First-principles data

Q: What does PBEsol give for barium vanadium tin fluoride (BaVSn2F8) (P-1)?
A: The Θ_D (elastic) is 243.6 K.

Task: estimate the PBEsol result for intermetallic ScAgGa (Immm).
Answer: Θ_D (elastic) 332.0 K

Task: estimate the PBEsol result for CaMg2CdTe3Se (Immm).
Answer: Θ_D (elastic) 258.6 K

Q: What does PET-OMat-S (machine-learned potential) give for MnAu6Cd2 (C2/m) (remark: not the ground state)?
A: The Θ_D (elastic) is 156.5 K.

Task: estimate the r2SCAN result for BaSr3Si8 (P-3m1).
Answer: Θ_D (elastic) 392.3 K

Q: What does MACE-MPA-0 (machine-learned potential) give for potassium sodium platinum arsenide (KNaPtAs2) (Cmcm)?
A: The Θ_D (elastic) is 141.4 K.

Task: estimate the PBEsol result for magnesium copper indium sulfide (Mg2CuInS4) (I-42m).
Answer: Θ_D (elastic) 300.1 K

Q: What does PBEsol give for VNiGa (I4mm)?
A: The Θ_D (elastic) is 456.2 K.